With HSE06, we obtain for a vacancy–vacancy defect pair (VO–VO) in quartz-type GeO2 (charge -1, spin 1/2, about C2 symmetry, nucleus: O with 2 Ge at 1.73 to 1.75 Å, 3.57 Å from the atom with the most spin, mean of 2 alike) a principal component of A(¹⁷O) with the smallest absolute value of -5.88 MHz, a ¹⁷O HFC principal value Aii (second largest in magnitude) of -5.89 MHz, a principal component of A(¹⁷O) with the largest absolute value of -6.79 MHz and a core contribution to the ¹⁷O Fermi contact term of -0.01 MHz. Calculations on polar orthorhombic Hf0.5Zr0.5O2 (space group 29) with cation-site La at 6.25% and compensating O vacancies on 1.56% of the O sublattice ((001) film at -2% biaxial strain, one quasi-random Hf15Zr15La2O63 cell, uniform polarization reversal with the polar and spacer layers swapping roles) with PBEsol (remark: the same calculation in r2SCAN+rVV10 missed its lab check; real films switch at far lower fields) yield a forward-switching intrinsic Ec, from the steepest gradient of the energy–polarization path of 10.6 MV/cm and an intrinsic coercive field for backward switching, from the steepest slope of the energy path of 4.4 MV/cm. With ωB97X-D3(BJ), we obtain for gaseous Fe(CO)3(NMe3)⁺ (quartet, cation of: tricarbonyl(trimethylamine)iron) (remark: a ground state's spin is unsure) a Fe–C distance (center to ligand) of 1.997 Å, a distance between the iron and nitrogen atoms of 2.074 Å, an angle between two Fe–C bonds of 109 degrees, a smallest ∠(C–Fe–N) of 110 degrees and a largest carbon–iron–nitrogen bond angle of 111 degrees. With scalar-relativistic PBE0, we obtain for an isolated pair of neutral P and Cd atoms (lowest electronic state found, relative to the separate atoms) (remark: not checked against measurements) a two-body interaction energy at 0.25 Å separation of 7748.1 eV, a two-body interaction energy at 0.3 Å separation of 5151.7 eV, a two-body interaction energy at 0.35 Å separation of 3581.2 eV, a two-body interaction energy at 0.4 Å separation of 2513.5 eV, a two-body interaction energy at 0.45 Å separation of 1804.8 eV and a two-body interaction energy at 0.5 Å separation of 1330.4 eV. Calculations on aqueous-phase rupture of the Si–O linkage in SiF3-OSiH3, a cluster mimicking SiO2, by HF2⁻ in the presence of NH4⁺ (3 further explicit waters, etchant at 1 mol/L, its parts already together, associative path) with LC-ωPBE-D3(BJ)/SMD//B3LYP-D4 (remark: this method missed its lab check) yield a Gibbs free energy barrier at 25 °C (largest rise from the reactants or any preceding minimum) of 28.6 kJ/mol and a lg(k/s⁻¹) per bond from Eyring theory at 25 °C and c(preassociated etchant) = 1 mol/L of 7.8. Calculations on an isolated pair of neutral Sr and Nb atoms (lowest electronic state found, spin-unrestricted) with scalar-relativistic CCSD(T) (remark: unlike r2SCAN's) yield a number of unpaired electrons (nα − nβ) at r = 1.8 Å of 1 and a number of unpaired electrons (nα − nβ) at r = 2 Å of 1. With B2GP-PLYP-D3(BJ)//ωB97X-D3(BJ), we obtain for gaseous IrCl3(NH2) (name: amidotrichloroiridium) (remark: not checked against measurements; a ground state's spin is unsure) a VDE (anion) of 4.02 eV. Calculations on the electron-induced dipolar dissociation of gaseous Nb(O)H2 into H⁻ and Nb(O)H⁺ with r2SCAN-D4//ωB97X-D3(BJ) (remark: not checked against measurements) yield a thermochemical threshold at 0 K of 9.86 eV. Calculations on the reaction AlHF2* → AlF2* + H* on Ir(111) with rev-vdW-DF2 (remark: this method missed its lab check; a bond is so stretched that an adsorbate may be little more than its pieces; no saddle was found on the path) yield an activation energy along the proposed path, from the adsorbed reactant of 0.19 eV. With PBEsol ΔSCF on r2SCAN+rVV10 geometries, we obtain for a C atom (in C2H5; bonded to 2 H and C, and to Al of the surface) of reacted ZnEt2 (split into C2H5Zn (on O) and C2H5 (on Al)) on amorphous Al2O3 bearing 7.2 OH groups per square nanometer (coverage 0.45 per nm²) (remark: not checked against measurements; one small patch, and a learned potential made the glass; the surface is metastable, as it has a lower form; other products may be lower) a core-level C 1s binding-energy shift (relative to C bonded to 2 H, C and Zn in gaseous ZnEt2) of -1.45 eV. With r2SCAN+rVV10//rev-vdW-DF2, we obtain for TiI3 adsorbed on the silicon-terminated (021) face of the C49 polymorph of TiSi2 (a axis shortest, b axis longest) (remark: the same calculation in rev-vdW-DF2 missed its lab check on binding energies) a harmonic-oscillator adsorption free energy at 10 Pa, 200 °C of -1.38 eV, a harmonic-oscillator adsorption free energy at 10 Pa, 300 °C of -1.09 eV and a harmonic-oscillator adsorption free energy at 10 Pa, 400 °C of -0.81 eV. Calculations on oxygen vacancy in amorphous In–Ga–Zn–O (In:Ga:Zn = 2:1:1) (171-atom sample no. 8) with HSE06 (remark: a learned potential made the glass; not checked against measurements; the RPA puts such levels lower in energy) yield a CTL (+2/0) depth from the CBM, most stable site at each charge of -0.34 eV. With r2SCAN, we obtain for an O atom (bonded to 3 In and 1 Ga; 3.91 Å from the defect) at interstitial H (charge -1; as a hydroxyl; nearest metals Ga at 2.4 Å, In at 2.5 Å, Ga at 3.0 Å, In at 3.3 Å and Ga at 3.3 Å) in amorphous phase of In-Ga-Zn-O with 1:2:1 cation stoichiometry (remark: such values missed their lab check; a learned potential made the glass; metals trap two of the electrons, and in HSE06 such forms are almost never as stable as charge +1; includes a lasting rearrangement of the glass) a C_Q(¹⁷O) of 3.90 MHz and an EFG asymmetry parameter η of 0.71. Calculations on a surface Si atom (bonded to 3 Si, and to Si of the adsorbate; level with the adsorbate-free surface's top heavy atom) beside the adsorbed product of the step Si-H* + Si(nPr)Cl3 → Si-Si(nPr)Cl2* + HCl on Si(100)-(2×1) with two H atoms per dimer, one at each end (coverage 0.85 per nm²) with HSE06 ΔSCF on r2SCAN+rVV10 geometries (remark: its lab check passed, but had no case like this; the product may have lower forms) yield a Si 2p3/2 core ionization energy (relative to the vacuum level of the surface with no adsorbate, calibrated using one experimental peak) of 104.07 eV and a silicon 2p3/2 core-electron binding energy shift (ΔCEBE) from the same level in the substrate of 0.16 eV. Calculations on wz-AlN with a cation-site Lu concentration of 16.7% (stress-free, one quasi-random Al40Lu8N48 cell, uniform polarization reversal through the layered hexagonal structure) with PBEsol (remark: not checked against measurements) yield a switching barrier Eb of 163.1 meV per formula unit, an energy difference between the reversed and initial states at fixed dopant positions of 2.5 meV per formula unit and a spontaneous polarization Ps (half the switched charge along c) of 120.8 μC/cm2. With r2SCAN-D4//ωB97X-D3(BJ), we obtain for gaseous Hf(OEt)4 (name: tetraethoxohafnium) (remark: not checked against measurements; the ion is at best metastable) an adiabatic electron affinity (AEA) of -0.59 eV and a VDE (anion) of 1.25 eV. Calculations on one H atom captured by the C monovacancy in trigonal W2C (P-31m) (the lowest of the inequivalent C sites, H next to 6 W) with r2SCAN (remark: rough, from a coarse k-mesh) yield a relaxation volume of -3.7 Å3. Calculations on an N atom (in C4H12N2Sn, which has no bond to the surface; bonded to 2 C and Sn; one of 2 alike) of reacted Sn(NMe2)4 (split into C4H12N2Sn (with no bond to the surface), C2H6N (on Si) and C3H9N (with CH3 from the slab, with no bond to the surface)) on α-cristobalite SiO2 (101) with a trimethylsiloxy grafting density of 2.4 nm⁻² and a surface OH density of 2.4 nm⁻² (coverage 0.61 per nm²) with r2SCAN+rVV10 (remark: one of several forms of this termination; other products may be lower) yield a bond distance R(N–C) of 1.44 Å, a bond distance R(N–Sn) of 2.08 Å and a perpendicular height above the outermost heavy atom of the adsorbate-free substrate of 1.8 Å. Calculations on adsorbed TaF5 on clean TiN(100) (coverage 0.86 per nm², intact) with vdW-DF2 (remark: the same calculation in r2SCAN+rVV10 missed its lab check; counts from the monomer, though the vapour can be largely dimers) yield an E_slab+ads − E_slab − E_ads,free of -3.13 eV. With scalar-relativistic CCSD(T), we obtain for an isolated pair of neutral Co and Ba atoms (lowest electronic state found, relative to the separate atoms) (remark: not checked against measurements) a two-body interaction energy at 0.45 Å separation of 3052.4 eV, a two-body interaction energy at 0.5 Å separation of 2174.1 eV, a two-body interaction energy at 0.6 Å separation of 1181.7 eV, a two-body interaction energy at 0.7 Å separation of 693.0 eV, a two-body interaction energy at 0.8 Å separation of 413.8 eV and a two-body interaction energy at 0.9 Å separation of 246.0 eV. Calculations on reacted SiH2I2 (split into SiH2 (on Ni and Si), I (on Ni) and I (on Si)) on bare NiSi(010), in the setting Pnma, whose b is the shortest axis (coverage 0.89 per nm²) with r2SCAN on r2SCAN+rVV10 geometries (remark: the thin slab distorts; the surface is metastable, as it has a lower form; other products may be lower) yield a work function of the adsorbate-covered surface of 4.82 eV. With optB88-vdW//r2SCAN+rVV10, we obtain for H2 adsorbed on a-MoO3 with 4.1 OH/nm² (Mo native oxide model) (1.46 nm² cell) (remark: not checked against measurements; one patch of a glass that a learned potential made) a non-dissociative adsorption energy (negative if bound) of -0.14 eV. Calculations on the gas-phase dissociation SnCl3(OMe) → SnCl3 + OCH3 with B2GP-PLYP-D3(BJ)//ωB97X-D3(BJ) (remark: not checked against measurements) yield a bond cleavage energy at 0 K of 3.07 eV. Calculations on a Fe-on-Si substitution (FeSi) in orthorhombic Si2N2O (Cmc21) (charge -1, spin 5/2, about C1 symmetry, nucleus: N with 2 Si at 1.67 to 1.68 Å and 1 Fe at 1.89 Å, 1.89 Å from the atom with the most spin) with DD-PBE0 on HSE06 geometries yield an isotropic part of the nitrogen-14 hyperfine tensor of 4.31 MHz, a nitrogen-14 anisotropic hyperfine parameter (A∥ − a)/2 of -0.79 MHz and a Voronoi spin population of the atom of 0.157 electrons. With PBEsol (partly with r2SCAN force constants) + T-matrix and Boltzmann transport, we obtain for a La-on-C substitution (LaC) in 4H-SiC (4H polytype, hexagonal (h) C site, charge -1, La relaxed off the site, no free-carrier scattering, averaged over directions) (remark: the same calculation in r2SCAN missed its lab check on dopants that give free carriers; the defect's scattering is probably a little low; from a small supercell, whose images affect the defect strongly) a lattice thermal conductivity at 300 K for a defect concentration of 1 × 10¹⁷ cm⁻³ of 419 W/m-K, a lattice component of the thermal conductivity at 300 K with 1 × 10¹⁸ defects per cm³ of 380 W/m-K, a lattice thermal conductivity at 300 K for a defect concentration of 1 × 10¹⁹ cm⁻³ of 261 W/m-K and a lattice thermal conductivity κL (300 K, 1e20 defects/cm³) of 104 W/m-K. Calculations on an O atom (of a hydroxyl; neighbours Zn at 1.95 Å (which has 4 O), In at 2.17 Å (4 O); H at 0.984 Å; 0.98 Å from the defect) at interstitial H (charge -1; as a hydroxyl; nearest metals Ga at 2.5 Å, Zn at 2.5 Å, In at 2.6 Å, In at 2.6 Å and Zn at 3.3 Å) in InGaZnO4 quenched into the amorphous state at 3 K ps⁻¹ with LAK on r2SCAN geometries (remark: such values missed their lab check; a learned potential made the glass; it may ionize in a larger cell; metals trap two of the electrons, and in HSE06 such forms are almost never as stable as charge +1) yield a C_Q(¹⁷O) of -4.59 MHz and an EFG asymmetry parameter η of 0.64. Calculations on SiH2Cl2* → SiHCl2* + H* on Rh(211) with RPBE//rev-vdW-DF2 (remark: it probably has a faster way to split; the saddle is mainly another motion than the bond's breaking; further bonds break past the saddle) yield a TS energy vs. gas-phase reactant of 0.39 eV. Calculations on a Zn atom (neighbours O at 1.83, 1.84 and 2.04 Å; nearest metal In at 2.90 Å; 2.4 Å from the defect) at an O vacancy (charge +2; the missing O was bonded to 1 Ga and 2 Zn; nearest metals Zn at 2.4 Å, Zn at 2.5 Å, Ga at 2.7 Å, In at 2.9 Å and Ga at 3.4 Å) in amorphous In-Ga-Zn oxide (In:Ga:Zn = 5:1:3) with LAK ΔSCF on r2SCAN geometries (remark: not checked against measurements; a learned potential made the glass; without the cell's charged background, about 0.2 eV higher per unit of positive charge) yield a Zn 2p core-level shift (CLS) from the mean Zn binding energy in the pristine film of 0.87 eV. With CCSD(T)//ωB97X-D3(BJ), we obtain for the gas-phase dissociative ionization e⁻ + CH3C≡CH → CH3CC + H⁺ + 2 e⁻ (parent molecule: propyne) a thermochemical threshold at 0 K of 19.30 eV. Calculations on aqueous Ga-N scission with H3PO4 as the etching species (GaCl2(H2O)-NH2 cluster for GaN) (3 further explicit waters, etchant at 1 mol/L, a path on which the metal first binds the new group) with ωB97M-V/SMD//B3LYP-D4 (remark: this method missed its lab check; the metal has fewer neighbors than in many solids, so may react far more easily than its film; the metal may hold too few waters; ωB97M-V's barriers on metals are below measured ones) yield a Gibbs free energy barrier at 25 °C (largest rise from the reactants or any preceding minimum) of 59.4 kJ/mol and a log10 of the Eyring rate constant per bond (s⁻¹) at 25 °C and 1 M etchant of 2.4. With r2SCAN, we obtain for an O atom (neighbours Ga at 1.83 Å (which has 4 O), Ga at 1.93 Å (4 O), In at 2.20 Å (5 O); 3.68 Å from the defect) at interstitial H (charge -1; as H on metal; nearest metals Ga at 1.8 Å, In at 1.8 Å, Zn at 2.5 Å, In at 2.8 Å and Ga at 2.8 Å) in amorphous phase of In-Ga-Zn-O with 4:2:3 cation stoichiometry (remark: such values missed their lab check; a learned potential made the glass; usually not the lowest form at this charge) a C_Q(¹⁷O) of 5.15 MHz and an EFG asymmetry parameter η of 0.41. With PBE0-D3(BJ)/SMD//B3LYP-D4, we obtain for the aqueous cleavage of the Si-O bond of Si(OH)2(O⁻)-OSiH3 (a cluster model of SiO2 in an alkali) by HF with H3O⁺ (3 further explicit waters, etchant at 1 mol/L, its parts already together, associative path) (remark: this method missed its lab check) a Gibbs free energy barrier at 25 °C (largest rise from the reactants or any preceding minimum) of 38.4 kJ/mol and a lg(k/s⁻¹) per bond from Eyring theory at 25 °C and c(preassociated etchant) = 1 mol/L of 6.1.